{"compound": "V2W2AlC3", "space_group": "P63/mmc", "method": "r²SCAN", "formation enthalpy [eV/atom]": -0.28}
{"compound": "Mn4AlB5", "space_group": "Cmcm", "method": "r²SCAN", "formation enthalpy [eV/atom]": -0.38}
{"compound": "CaPt3O4", "space_group": "Pm-3n", "method": "r²SCAN", "formation enthalpy [eV/atom]": -1.24}
{"compound": "SnB6", "space_group": "R-3m", "method": "r²SCAN", "formation enthalpy [eV/atom]": 0.21}
{"compound": "Ru2ZrSi", "space_group": "Fm-3m", "method": "r²SCAN", "formation enthalpy [eV/atom]": -0.79}
{"compound": "KTi2W2N5", "space_group": "R-3m", "method": "r²SCAN", "formation enthalpy [eV/atom]": -1.08}
{"compound": "InGa3Sb4", "space_group": "P-43m", "method": "r²SCAN+rVV10", "formation enthalpy [eV/atom]": -0.19}
{"compound": "Cu3Ga5Sb2S6", "space_group": "I-43m", "method": "r²SCAN", "formation enthalpy [eV/atom]": -0.53}
{"compound": "Na6LiAl3Ge2O12", "space_group": "P1", "method": "r²SCAN", "formation enthalpy [eV/atom]": -2.37}
{"compound": "Ta4C3N", "space_group": "Pm-3m", "method": "r²SCAN", "formation enthalpy [eV/atom]": -0.77}
{"compound": "Ba12Zn11Zr2SnS28", "space_group": "Fmm2", "method": "HSEsol", "formation enthalpy [eV/atom]": -1.66}
{"compound": "IrOsSbTeSeS", "space_group": "Pca21", "method": "r²SCAN+rVV10", "formation enthalpy [eV/atom]": -0.38}